At the r2SCAN+rVV10 level, a (111) slab of Rh2ZnTe (space group Fm-3m) shows a work function φ of 4.68 eV.

Experimentally, MoSi2 (I4/mmm) has a work function of 4.5 eV (approximate mid-value of reported values). At the r²SCAN level, a (100) slab of MoSi2 (space group Pnma) shows a work function φ of 5.01 eV.